First-principles data

CH3CH(CH3)N* → CH3C(CH3)N* + H* on the Si-terminated NiSi2(111) surface by r2SCAN+rVV10//rev-vdW-DF2 (remark: the same calculation in rev-vdW-DF2 missed its lab check) => activation barrier from the adsorbed reactant 0.45 eV
Al(CH3)3I* → Al(CH3)3* + I* on the Al-terminated Al3Ti(110) surface by optB88-vdW//rev-vdW-DF2 (remark: the same calculation in rev-vdW-DF2 missed its lab check; only an estimate, as no saddle converged) => activation barrier from the adsorbed reactant 0.16 eV
reaction SiOC(CH3)(CHC(CH3)(O))* → acac* + Si* on Si-terminated CoSi2(111), acac: acetylacetonate by optB88-vdW//rev-vdW-DF2 (remark: the same calculation in rev-vdW-DF2 missed its lab check) => activation barrier from the adsorbed reactant 0.74 eV
elementary step Ta(NH)F(ad) → TaF(ad) + NH(ad) on ε-TaN(10-11) terminated by N atoms by r2SCAN+rVV10//rev-vdW-DF2 (remark: the same calculation in rev-vdW-DF2 missed its lab check; the saddle has no imaginary mode on a rigid slab) => activation barrier from the adsorbed reactant 0.80 eV
elementary step *SiH → *H + *Si on Rh(211) by RPBE//rev-vdW-DF2 => activation barrier from the adsorbed reactant 0.03 eV
reaction Ni(dmap)2* → Ni(CH3N(CH3)CH2C(CH3)O)(dmap)* + H* on Al/Ni-terminated NiAl(110), dmap: 1-dimethylamino-2-propoxide by rev-vdW-DF2 (remark: this method missed its lab check) => activation barrier from the adsorbed reactant 1.31 eV, energy of the transition state relative to the gas-phase reactant -0.71 eV
the reaction CH3CHCH2* → CH3CHCH* + H* on Mo(111) by RPBE//rev-vdW-DF2 => activation barrier from the adsorbed reactant 0.67 eV, energy of the transition state relative to the gas-phase reactant 0.13 eV
transformation of surface-bound Ti(NH2)F into surface-bound Ti(HF)(NH) on the nitrogen/titanium-terminated (100) face of TiN by RPBE//rev-vdW-DF2 (remark: probably too high; only an estimate, as no saddle converged; a reactant or product has no intact minimum) => activation barrier from the adsorbed reactant 2.76 eV
loss of one H atom from adsorbed CHCHCHCHCHCHCHCH to the Cu(111) surface, leaving CHCHCHCHCHCHCCH* and H* by rev-vdW-DF2 (remark: this method missed its lab check) => activation barrier from the adsorbed reactant 1.50 eV
the reaction Ru(PhEt)(chd)* → Ru(cyclo[C(CHCH3)CHCHCHCHCH])(chd)* + H* on Ru(0001) precovered with 5.0 H per nm², 1.59 nm² cell, PhEt: ethylbenzene, chd: 1,3-cyclohexadiene by rev-vdW-DF2 (remark: this method missed its lab check on clean surfaces' barriers; the search may have missed a lower arrangement of the layer) => activation barrier from the adsorbed reactant 0.32 eV, energy of the transition state less that on the clean surface, both relative to the gas 0.11 eV
reaction AlH(acac)* → Al(acac)* + H* on Al/Ir-terminated IrAl(110), acac: acetylacetonate by RPBE//rev-vdW-DF2 (remark: a bond is so stretched that an adsorbate may be little more than its pieces) => activation barrier from the adsorbed reactant 0.21 eV
CH2C* → CH2* + C* on Al-terminated θ-CuAl2(001) by RPBE//rev-vdW-DF2 => activation barrier from the adsorbed reactant 1.76 eV
the reaction Ni(Me-amd)2* → Ni(CH3NC(CH3)NCH2)(Me-amd)* + H* on Ni-terminated δ-Ni2Si(100) (axes b < a < c), Me-amd: N,N'-dimethylacetamidinate by optB88-vdW//rev-vdW-DF2 (remark: the same calculation in rev-vdW-DF2 missed its lab check) => activation barrier from the adsorbed reactant 0.86 eV, energy of the transition state relative to the gas-phase reactant -3.53 eV
SiI3N(CH3)2(a) → SiI2N(CH3)2(a) + I(a) step on the C49-TiSi2(021) slab terminated by Si (bulk cell with a < c < b) by r2SCAN+rVV10//rev-vdW-DF2 (remark: the same calculation in rev-vdW-DF2 missed its lab check) => activation barrier from the adsorbed reactant 0.30 eV, energy of the transition state relative to the gas-phase reactant -0.48 eV
the reaction H2O* → OH* + H* on Si-terminated tetragonal WSi2(112) by RPBE//rev-vdW-DF2 => activation barrier from the adsorbed reactant 0.47 eV, energy of the transition state relative to the gas-phase reactant 0.34 eV
dissociation of adsorbed H2O into adsorbed OH and adsorbed H on the Ru/Si-terminated (110) surface of CsCl-type RuSi by r2SCAN+rVV10//rev-vdW-DF2 (remark: the same calculation in rev-vdW-DF2 missed its lab check) => activation barrier from the adsorbed reactant 1.02 eV, energy of the transition state relative to the gas-phase reactant 0.45 eV
the reaction PF2O* → PF2* + O* on Pt(111) by r2SCAN+rVV10//rev-vdW-DF2 (remark: the same calculation in rev-vdW-DF2 missed its lab check) => activation barrier from the adsorbed reactant 2.19 eV
Co(0001): cyclo[CH2CH2CH2CH2CH2CH]* → cyclo[CH2CH2CH2CH2CHCH]* + H* by rev-vdW-DF2 (remark: this method missed its lab check) => activation barrier from the adsorbed reactant 0.28 eV
MoO2(NH3)Cl2* dissociation to MoO2Cl2* + NH3* on β-Mo2N(001) (Mo/N termination) by optB88-vdW//rev-vdW-DF2 (remark: the same calculation in rev-vdW-DF2 missed its lab check) => activation barrier from the adsorbed reactant 0.87 eV
O2* ⟶ 2 O* on Mo5Si3(110) with Si termination by RPBE//rev-vdW-DF2 (remark: it probably has a faster way to split) => activation barrier from the adsorbed reactant 0.05 eV, energy of the transition state relative to the gas-phase reactant -2.14 eV
surface reaction RhCl2_ads → RhCl_ads + Cl_ads on RhAl(110), Al/Rh termination by RPBE//rev-vdW-DF2 => activation barrier from the adsorbed reactant 0.33 eV
CH3CH2C* → CH3CHC* + H* step on the Al-terminated γ-TiAl(110) slab by r2SCAN+rVV10//rev-vdW-DF2 (remark: the same calculation in rev-vdW-DF2 missed its lab check; the slab's lower magnetic state isn't used) => activation barrier from the adsorbed reactant 0.97 eV
the reaction CN* → C* + N* on Si-terminated MnP-type RhSi(011) (axes b < a < c) by RPBE//rev-vdW-DF2 (remark: the barrier may be too low, as DFT didn't follow the whole path) => activation barrier from the adsorbed reactant 3.82 eV
splitting of surface-bound SiH2I into surface-bound SiHI and one hydrogen adatom on the molybdenum/silicon-terminated (110) face of tetragonal MoSi2 by r2SCAN+rVV10//rev-vdW-DF2 (remark: the same calculation in rev-vdW-DF2 missed its lab check) => activation barrier from the adsorbed reactant 0.24 eV